Calculations on C8H26O4Pt2 [P-1] with r²SCAN+rVV10 yield an average electron effective mass of 2.80 m0.
With r²SCAN+rVV10, we obtain for YScSe3 (yttrium scandium selenide) [Imm2] an average electron effective mass of 0.48 m0.
With r²SCAN+U, we obtain for Ni3Mn2Nb(PO4)6 [P1] an average electron effective mass of 2.40 m0.
Calculations on Ca3EuCl4F4 [P4mm] with DFT (r2SCAN) yield an average electron effective mass of 0.80 m0.
Calculations on C14H14Cl2N4O4 [P21/c] with r²SCAN+rVV10 yield an average electron effective mass of 4.20 m0.
Calculations on Fr2KInCl6 (francium potassium indium chloride) [Fm-3m] with r²SCAN+rVV10 yield an average electron effective mass of 0.55 m0.
With r²SCAN+rVV10, we obtain for BaPb2P2 (barium lead phosphide) [R-3m] an average electron effective mass of 0.18 m0.
Calculations on OsBr5 (osmium bromide) [P-1] with r²SCAN+rVV10 yield an average electron effective mass of 6.50 m0.
With r²SCAN+rVV10, we obtain for ordered K1.5Li1.5As [R-3m] an average electron effective mass of 0.22 m0.
Calculations on CsK2CuO2 (cesium potassium copper oxide) [Pnnm] with DFT (r2SCAN) yield an average electron effective mass of 0.88 m0.
Calculations on Rb2NiCl5 (rubidium nickel chloride) [I4mm] with r²SCAN+U+rVV10 yield an average electron effective mass of 3.30 m0.
With DFT (r2SCAN), we obtain for Tb2Te4O11 [C2/c] an average electron effective mass of 2.20 m0.
With DFT (r2SCAN), we obtain for Na2GaBS4 [I-4] an average electron effective mass of 0.64 m0.
Calculations on LiFeAlH6 (lithium iron aluminum hydride) [P63] with DFT (r2SCAN) yield an average electron effective mass of 0.95 m0.
Calculations on C7H2BrF4NO [P-1] with r²SCAN+rVV10 yield an average electron effective mass of 5.30 m0.
With DFT (r2SCAN), we obtain for CsBi(SO4)2 [R-3] an average electron effective mass of 1.20 m0.
With DFT (r2SCAN), we obtain for CrAsTe [Pca21] an average electron effective mass of 1.20 m0.
With r²SCAN+rVV10, we obtain for Cs2PbHg2Te4 (cesium lead mercury telluride) [C2/m] an average electron effective mass of 0.38 m0.
Calculations on CsRbSiTeSeS [C2/m] with r²SCAN+rVV10 yield an average electron effective mass of 1.20 m0.
Calculations on Tl3BaMn2F9 (thallium barium manganese fluoride) [P-3m1] with r²SCAN+U yield an average electron effective mass of 0.57 m0.
Calculations on RbF [Pm-3m] with DFT (r2SCAN) yield an average electron effective mass of 0.44 m0.
With r²SCAN+rVV10, we obtain for C14H14N12O6Zn [P-1] an average electron effective mass of 48.00 m0.
With r²SCAN+rVV10, we obtain for Cs3ErY2S6 (cesium erbium yttrium sulfide) [C2/m] an average electron effective mass of 0.48 m0.
With r²SCAN+U, we obtain for BaNiF4 [Cmc21] an average electron effective mass of 13.00 m0.
Calculations on ordered OsAs0.5P1.5 [Pm] with DFT (r2SCAN) yield an average electron effective mass of 0.77 m0.
Calculations on Co3Se4O10Cl2 [C2/m] with r²SCAN+U yield an average electron effective mass of 6.10 m0.
Calculations on PdSe2O5 [C2/c] with r²SCAN+rVV10 yield an average electron effective mass of 2.30 m0.
With r²SCAN+U+rVV10, we obtain for Li2MnSnBr6 [R3] an average electron effective mass of 2.90 m0.
Calculations on Ca3FeN3 (calcium iron nitride) [Cmcm] with DFT (r2SCAN) yield an average electron effective mass of 4.00 m0.
Calculations on K2SrU2O7 (potassium strontium uranium oxide) [I4/mmm] with r²SCAN+U yield an average electron effective mass of 4.60 m0.
Calculations on Ba2LaFe3O8 (barium lanthanum iron oxide) [P4/mmm] with r²SCAN+U yield an average electron effective mass of 2.50 m0.
Calculations on CaPaUS6 (calcium protactinium uranium sulfide) [P-31c] with r²SCAN+rVV10 yield an average electron effective mass of 12.00 m0.